DFT results

* N on O's site near the interface of amorphous Al2O3 on amorphous InGaZnO4, 0.4 Å into the amorphous Al2O3 from interface 2, at a site bonded to 2 Al + 2 In: r²SCAN (remark: one site in one model; a metastable level in HSE06; the glass itself may hold the carrier; includes a wider rearrangement of the stack; not converged with the cell's size; the same calculation in HSE06 missed its lab check) E(+3/+2) − EV, with EV of amorphous InGaZnO₄ 0.68 eV